Calculated properties

Task: estimate the HSE06 result for InS (Pnnm) (carriers: holes, level: amset-hse06, length: 16, thickness: 5, oxide: 1, gates: 2, supply: 0.7, off: -8).
Answer: inverse subthreshold slope of the p-channel FET 69 mV per decade, drain-induced barrier lowering (DIBL) of the p-channel transistor 50 mV/V, hole mobility μ<sub>h</sub> in the channel direction 75.9 cm²/(V s) and polar optical phonon scattering rate of holes in the channel 61.4 per ps